Computed values

B3LYP-D4/C-PCM predicts that the second transition state in the aqueous oxidation of the Ge-Sn bond of Ge(OH)3-SnH3 (a cluster model of GeSn) by peracetic acid (3 further explicit waters, etchant at 1 mol/L, multistep oxidation; at this point: Sn-O forms, Ge-Sn breaks, O-O breaks and 2 H transfers) has a Ge-Sn bond distance (bond to the leaving group) of 2.728 Å and an imaginary frequency (absolute value) of 431 cm⁻¹.